Computed values

Formula & Space group & System & Method & Remark & Result \\
\hline
hexagonal La$_2$O$_3$ & P-3m1, #164 & fluorine on the oxygen site adjacent to germanium on the lanthanum site, charge +1, spin 1/2, on the O site with 6 La at a mean 2.73 Å, about Cs symmetry, nucleus: O with 1 Ge at 1.93 Å and 3 La at 2.50 to 2.58 Å, 1.93 Å from the atom with the most spin & PBEsol on HSE06 geometries & this charge is never the stable one & isotropic hyperfine interaction with the oxygen-17 nucleus -91.8 MHz; axial component of the ¹⁷O hyperfine tensor, (A∥ − A$_{iso}$)/2 -18.2 MHz; ¹⁷O NQCC -4.44 MHz; site spin magnetisation (Voronoi-cell integration) 0.135 electrons \\
W on a Co site at the Σ5 (310)[001] symmetric tilt grain boundary of CaF2-type CoSi$_2$ & - & one solute atom per 0.89 nm² & r2SCAN meta-GGA & not checked against measurements; a lower, rearranged form isn't counted; the host has moments that may be an artifact; the fracture surfaces are metastable & Rice-Wang embrittlement energy per solute atom, signed negative for embrittlers and positive for cohesion enhancers, solute at its lowest-energy site on either fracture surface -0.36 eV; ΔW$_{sep}$ per unit area with the solute on its preferred fracture surface, at the most stable site -0.06 J m⁻²; free-surface segregation energy from its most stable form, off the lattice sites beside an empty Co site, in bulk CoSi2 (negative if bound) (solute at its most stable site on either fracture surface) -2.54 eV \\
amorphous In-Ga-Zn oxide (In:Ga:Zn = 2:1:3) & - & O atom (bonded to 2 In, 1 Ga and 2 Zn; 3.19 Å from the defect) at an O vacancy with one H 2.6 Å away (charge -1; as H on metal; the missing O was bonded to 3 In and 1 Zn; the metals nearest to the vacant site are In at 1.8 Å, Zn at 2.3 Å, In at 2.3 Å, In at 2.6 Å and Zn at 2.8 Å) & r2SCAN meta-GGA & not checked against measurements; a learned potential made the glass; it may ionize in a larger cell; metals trap two of the electrons, and in HSE06 such forms are almost never as stable as charge +1; without the cell's charged background, about 0.2 eV higher per unit of positive charge; with the core hole its sign may differ & initial-state contribution to the O 1s binding energy shift from the average over O atoms in the defect-free film 0.14 eV; defect-induced initial-state shift in the O 1s binding energy of the same atom -0.07 eV \\
4H-SiC & P63mc & Be on Si's site next to Cl on C's site, on the hexagonal site of C and the quasi-cubic site of Si, net spin 1 μB at charge 0 and 0 μB at charge -1 & DD-r2SCAN & depends on the cell's size & configuration-coordinate difference ΔQ between the q = 0 and q = -1 equilibrium geometries 1.02 amu^½ Å; largest atom displacement on changing charge state, 0/-1 0.13 Å \\
reaction MoO2(acac)2* + O* → MoO2(CH3C(O)CHC(CH2)O)(acac)* + OH* on Mo(111) & - & acac: acetylacetonate & rev-vdW-DF2 & - & ZPE correction to the forward barrier -0.15 eV \\
amorphous In-Ga-Zn oxide (In:Ga:Zn = 1:1:2) & - & In atom (with a share of the trapped electrons; neighbours O at 2.11, 2.14, 2.29 and 2.30 Å; nearest metal Ga at 2.67 Å; 1.62 Å from the defect) at an O vacancy (charge 0; the missing O was bonded to 1 In, 1 Ga and 2 Zn; nearest metals Ga at 1.6 Å, In at 1.6 Å, Zn at 2.7 Å, Zn at 2.9 Å and Ga at 3.1 Å) & HSE06 on r2SCAN geometries & such values missed their lab check, which had only other elements; a learned potential made the glass & QCC C_Q for In-115 194 MHz; electric-field-gradient (EFG) asymmetry η 0.53 \\
(-111) surface of monoclinic HfO$_2$, originally clean, then Br-substituted (O replaced by 2 Br, 0.8 per nm²) & - & recoil ejection of HfBr2 from the surface, kick along the outward normal to the group HfBr2 as a whole with ligands that it shared with its neighbours, which has 5 Hf-O and 3 Br-Hf bonds to the surface and whose Hf lies 1.98 Å below the highest atom, 1.31 nm² cell at 0 K, one trajectory after a recoil of 18.18 eV, the departing fragment being the kicked atoms with any ligands that hung on them, less any that have broken away & r2SCAN molecular dynamics & - & rise of the departing fragment at 172.42 fs 3.52 Å; rise of the departing fragment at 220.42 fs 4.01 Å; rise of the departing fragment at 283.32 fs 4.52 Å \\
TaN & P-6m2, #187 & (10-10) cleavage through a layer of substitutional Mn on Ta sites, WC-type structure, 2.95 Mn per nm² or 1 per 4 primitive cells of the plane, neutral cell, cut between atomic planes 1.70 Å apart, with N outermost on one side and Ta on the other & r2SCAN+rVV10 on r2SCAN geometries & not checked against measurements; r2SCAN probably overstates the clean faces' magnetism; the clean faces are a reconstruction, which may need heat to form & segregation energy per Mn atom from the bulk to the relaxed fracture surface (negative for an embrittler) -0.11 eV; relative change in relaxed work of separation with respect to the pure crystal -1.0 %; energy per unit cross-sectional area to cleave into two relaxed surfaces 4.89 J m⁻² \\